DFT (r2SCAN) run on PaCo5P2 (No. 71) finished: electric field gradient V_zz at P = 3.04 ×10²¹ V/m², EFG asymmetry parameter η at the P site = 0.33